First-principles data

With r2SCAN on HSE06 geometries, we obtain for Rh on Zr's site in monoclinic ZrO2 (P21/c) (charge +2, spin 3/2, about C1 symmetry, nucleus: O with 3 Zr at 2.06 to 2.14 Å, 5.25 Å from the atom with the most spin) (remark: a lower, rearranged state exists) a N↑ − N↓ in the atom's Voronoi cell of 0.072 electrons.

Calculations on a Zn atom (bonded to 4 O; 3.91 Å from the defect) at an O vacancy holding two H (charge +2; as one H on metal and a hydroxyl; the missing O was bonded to 3 In; nearest metals In at 2.0 Å, In at 2.3 Å, In at 2.7 Å, Zn at 2.8 Å and In at 3.5 Å) in a-InZnO (In:Zn = 5:1) with r²SCAN (remark: such values missed their lab check; a learned potential made the glass) yield a zinc-67 quadrupolar coupling C_Q of 19.3 MHz and an EFG tensor asymmetry of 0.42.

With HSE06 ΔSCF on r2SCAN+rVV10 geometries, we obtain for an O atom (in O4Ru; bonded to Ru, and to Si of the surface; O-Ru 2.01 Å, O-surface Si 1.63 Å; one of 2 alike) of reacted RuO4 (inserted into a surface Si-Si bond) on bare (100)-oriented silicon surface with asymmetric dimers in a primitive (2×2) pattern (at a coverage of 0.85/nm²) (remark: not checked against measurements; other products may be lower) an O 1s binding energy shift relative to O bonded to Ru in gas-phase RuO4 of -5.11 eV.

Calculations on Ar at the Σ13 (510) symmetric tilt grain boundary about [001] in bcc Mo (0.76 nm² per solute atom) with RPBE (remark: the same calculation in r2SCAN missed its lab check) yield a segregation energy at the most stable site, relative to a substitutional site in bulk Mo (negative = favorable segregation) of -2.10 eV.

With LAK on r2SCAN geometries, we obtain for an In atom (bonded to 6 O; 3.70 Å from the defect) at an O vacancy with one H 6.0 Å away (charge -1; as H on metal; the missing O was bonded to 1 In and 2 Ga; the metals nearest to the vacant site are In at 2.0 Å, Zn at 2.3 Å, Ga at 2.5 Å, Ga at 3.0 Å and In at 3.1 Å) in amorphous indium gallium zinc oxide with an atomic ratio of In:Ga:Zn = 2:3:1 (remark: such values missed their lab check, which had only other elements; a learned potential made the glass; it may ionize in a larger cell; metals trap two of the electrons, and in HSE06 such forms are almost never as stable as charge +1) a ¹¹⁵In NQCC (C_Q) of 153 MHz.

With PBEsol, we obtain for layered hexagonal phase of GaN containing beryllium at 12.5% and germanium at 12.5% of the cation sites, constrained to stay flat (zero pressure, one Ga36Be6Ge6N48 SQS) (remark: the same calculation in HSE06 missed its lab check) a calculated E_gap (counting any defect levels) of 0.9 eV.

With B2GP-PLYP-D3(BJ)//ωB97X-D3(BJ), we obtain for the gas-phase dissociative electron attachment e⁻ + PdH(hfac) → Pd(hfac) + H⁻ (hfac: hexafluoroacetylacetonato) (remark: not checked against measurements) a 0 K thermochemical threshold energy of 1.60 eV.

Calculations on Ga_C in cubic carbon (Fd-3m) (charge 0, spin 1/2, about C3v symmetry, nucleus: C with 3 C at 1.50 to 1.52 Å and 1 Ga at 1.78 Å, 2.92 Å from the atom with the most spin, mean of 3 alike) with r2SCAN on HSE06 geometries (remark: in a test radical the isotropic part was over 25% off the all-electron value) yield a ¹³C Fermi contact term a of 2.61 MHz and a b(¹³C) (where A∥ = a + 2b) of 4.57 MHz.

Calculations on an O atom (bonded to 1 In and 2 Zn; to 1 In and 3 Zn without the defect; 3.12 Å from the defect) at an O vacancy holding one H (charge -1; as H on metal; the missing O was bonded to 2 In and 2 Zn; nearest metals In at 1.4 Å, In at 2.3 Å, Zn at 2.4 Å, Zn at 3.1 Å and Zn at 3.1 Å) in amorphous In-Ga-Zn oxide (In:Ga:Zn = 2:1:3) with LAK on r2SCAN geometries (remark: such values missed their lab check; a learned potential made the glass; it may ionize in a larger cell; metals trap two of the electrons, and in HSE06 such forms are almost never as stable as charge +1) yield a ¹⁷O quadrupole coupling constant (C_Q) of 4.49 MHz.

Calculations on the reaction Hf(CH3O)(CH3)* → Hf(CH3)* + CH3O* on Si-terminated HfSi(210) (axes b < c < a) with rev-vdW-DF2 yield a TS Hf···O distance (bond cleavage) of 3.24 angstrom, an imaginary frequency of the transition state (magnitude, rigid slab) of 54 cm-1, a Q_ads^TS (Bader, net) of -0.20 e and a change in forward activation energy on including zero-point energy of -0.01 eV.

Calculations on an O atom (bonded to 1 In, 1 Ga and 1 Zn; to 2 In, 1 Ga and 1 Zn without the defect; 3.69 Å from the defect) at interstitial H (charge -1; as a hydroxyl; nearest metals Zn at 2.6 Å, In at 2.7 Å, Ga at 2.8 Å, In at 2.9 Å and In at 2.9 Å) in amorphous indium gallium zinc oxide with an atomic ratio of In:Ga:Zn = 5:1:6 with HSE06 on r2SCAN geometries (remark: such values missed their lab check; a learned potential made the glass; it may ionize in a larger cell; metals trap two of the electrons, and in HSE06 such forms are almost never as stable as charge +1) yield a ¹⁷O quadrupole coupling constant (C_Q) of 3.70 MHz.

With r2SCAN+rVV10, we obtain for a Cl atom (in ClHOTi; bonded to Ti) of the adsorbed product of the step (O)2TiCl2* + H2O → (O)2TiCl(OH)* + HCl (earlier: TiCl4 binds at O-H and loses Cl as HCl, then the grafted group loses Cl as HCl to another O-H) on hydroxylated anatase TiO2(001) surface (4.7 terminal OH/nm²) (at a coverage of 0.78/nm²) (remark: the real surface's full reconstruction is left out; the product may have lower forms) a d(Cl–Ti) of 2.23 angstrom and a height above the topmost non-hydrogen atom of the adsorbate-free surface of 2.6 angstrom.

With r²SCAN, we obtain for Ga on Si's site next to P on Ge's site in zinc-blende SiGe (F-43m) (an ordered alloy, charge 0, C3v symmetry, local vibrational mode: the 4th highest of 4, 2-fold degenerate, in a phonon gap) a proportion of the vibrational mode's kinetic energy localised on the phosphorus of the defect of 0.18, a fractional contribution of a nearby germanium atom to the kinetic energy of the mode (greater of 2 such contributions) of 0.05, a fraction of the mode's kinetic energy on a nearby Ge atom (smaller contribution of 2 such atoms) of 0.05, a largest single-atom fractional contribution to the mode kinetic energy among the 3 Si neighbors 2.33 Å away from the P of the defect of 0.04, a fraction of the mode's kinetic energy on a Si atom 2.33 Å from the defect's P atom (2nd largest fraction among 3 such atoms) of 0.04 and a 3rd largest fractional contribution to the mode kinetic energy among the 3 Si neighbors 2.33 Å away from the P of the defect of 0.04.

Calculations on an O vacancy with added NH near the interface of HfO2/SiO2 on Si(001) (model 2) (0.0 Å deep in Si, interface 1, top SiO2/Si(001) interface) with r²SCAN (remark: one site in one model; shallow levels aren't counted) yield a stable charge state throughout the Si band gap of 0.00 e.

With r²SCAN, we obtain for Co_Mg in cubic MgZn3Se4 (P-43m) (alloy with an ordered atomic arrangement) a shortest Co–Se separation, defect charge +1 of 2.40 angstrom, a displacement of Co from the lattice site in charge state +1 of 0.00 angstrom, a shortest Co–Se separation, defect charge 0 of 2.44 angstrom, a displacement of Co from the lattice site in charge state 0 of 0.00 angstrom, a shortest Co–Se separation, defect charge -1 of 2.40 angstrom and a displacement of Co from the lattice site in charge state -1 of 0.14 angstrom.

Calculations on Si-O acid hydrolysis of Si(OH)3-OH by H3O⁺(aq) (etchant at 1 mol/L, no additional explicit waters, associative path) with r2SCAN-D4/SMD//B3LYP-D4 (remark: this method missed its lab check; with so few waters the separated reactants lie too high, so the etchant seems too reactive) yield a relative Gibbs energy of the pre-reactive complex (25 °C, separated reactants as zero) of -6.6 kJ/mol, a ΔG‡(TS1) vs. separated reactants (Si–O formation, 25 °C) of 45.2 kJ/mol, a ΔG(INT) vs. separated reactants (adduct, 25 °C) of 25.8 kJ/mol, a free energy of the second transition state (Si–O bond breaking) relative to the isolated reactants at 25 °C of 44.7 kJ/mol and a G(product complex) − G(separated reactants) at 25 °C of -6.0 kJ/mol.